Computed values

amorphous InGaO_x (In/Ga = 3/1), In atom (with a share of the trapped electrons; neighbours O at 2.07, 2.13, 2.15 and 2.45 Å; nearest metal In at 2.91 Å; 2.76 Å from the defect) at interstitial H (charge -1; as a hydroxyl; nearest metals Ga at 2.7 Å, Ga at 2.7 Å, In at 2.8 Å, In at 2.8 Å and Ga at 3.2 Å) | r2SCAN ΔSCF (remark: not checked against measurements; a learned potential made the glass; metals trap two of the electrons, and in HSE06 such forms are almost never as stable as charge +1; includes a lasting rearrangement of the glass; without the cell's charged background, about 0.2 eV higher per unit of positive charge) | In 3d core-level binding energy shift relative to the In average in the defect-free film: -0.27 eV
amorphous InGaO_x (In/Ga = 2/1), In atom (neighbours O at 2.04, 2.15, 2.25, 2.25 and 2.44 Å; H at 1.77 Å; nearest metal Ga at 3.29 Å; 1.77 Å from the defect) at interstitial H (charge -1; as H on metal; nearest metals In at 1.8 Å, Ga at 2.5 Å, Ga at 2.8 Å, Ga at 2.9 Å and Ga at 3.0 Å) | HSE06 ΔSCF on r2SCAN geometries (remark: not checked against measurements; a learned potential made the glass; usually not the lowest form at this charge; includes a lasting rearrangement of the glass; without the cell's charged background, about 0.2 eV higher per unit of positive charge) | In 3d core-level binding energy shift relative to the In average in the defect-free film: -0.20 eV
monoclinic HfO2 (P21/c, #14), vacancy–indium complex (V_O–In_Hf), charge -3, on the O site with 3 Hf at 2.04 to 2.14 Å, atom: In with 4 O at 2.14 to 2.77 Å, part of the defect | HSE06 ΔSCF on r2SCAN geometries (remark: such values missed their lab check, which had only other elements) | In 3d core-level shift with respect to In_Hf in the -1 charge state: -1.07 eV
amorphous InGaZnO_x (In/Ga/Zn molar ratio 5/1/3), In atom (neighbours O at 2.04, 2.07, 2.08, 2.29 and 2.35 Å; nearest metal Zn at 3.09 Å; 2.56 Å from the defect) at an O vacancy (charge +2; the missing O was bonded to 2 In and 2 Zn; nearest metals In at 2.1 Å, Zn at 2.4 Å, In at 2.6 Å, Zn at 2.8 Å and Zn at 2.8 Å) | LAK ΔSCF on r2SCAN geometries (remark: not checked against measurements; a learned potential made the glass; includes a lasting rearrangement of the glass; without the cell's charged background, about 0.2 eV higher per unit of positive charge) | In 3d core-level binding energy shift relative to the In average in the defect-free film: -0.08 eV